Simulation summary

Compound, Space group, System, Theory, Remark, Result
BaGeSi3O9, P-6c2, Ba vacancy, DFT-HSE06, further charges may be stable, transition level above valence band (-1/-2) 0.96 eV; transition level below conduction band (-1/-2) 5.04 eV
NpCl3F, C2/m, -, r2SCAN+rVV10, -, magnetisation 0.30 T